Simulation summary

According to r2SCAN, W at the Σ5 (210)[001] symmetric tilt grain boundary in fcc Cu (1.17 solute atoms per nm²) (remark: this method missed its lab check) has a minimum segregation energy over all sites, relative to the most stable bulk Cu site (negative if bound) of -0.32 eV.